Q: What does PBEsol give for cubic Hf1 Li1 Ni4 (F-43m)?
A: The ΔE_f is -0.4 eV per atom.

Q: What does PBEsol give for orthorhombic Ag1 Ni2 Pt4 (Imm2)?
A: The net magnetization is 0.3 μB/atom.

Task: estimate the HSE06 result for LiNbIrAl (P42/mmc).
Answer: average DOS within approximately ±0.4 eV of the Fermi level 0.168 states/eV per atom

Q: What does LDA give for tetragonal Fe1 Hf2 Ni9 (P4/mmm)?
A: The net magnetization is 0.4 μB/atom.